Task: estimate the PW6B95-D3(BJ)//ωB97X-D3(BJ) result for the gas-phase product complex Sc(N(CH$_3$)$_2$)2(SiH$_3$)·HN(CH$_3$)$_2$ from the silylation Sc(N(CH$_3$)$_2$)3 + SiH$_4$ (singlet spin state) (remark: not checked against measurements).
Answer: enthalpy relative to the separated reactants at 298 K -40.6 kJ mol⁻¹